Simulation summary

compound; method; Ev(SiC) - Ev(B6As) [eV]; Ec(SiC) - Ec(B6As) [eV]
silicon carbide (110) (F-43m) on boron subarsenide (10-11); r2SCAN+rVV10 with HSE06 band edges; 0.0877; -1.08